First-principles data

Crystal & Space group & Theory & Magnetization M [μB/atom] \\
\hline
Y-123 (yttrium barium cuprate) & - & revPBE & 0.00 \\
AsCeRh & Pnma & rVV10 & 0.00 \\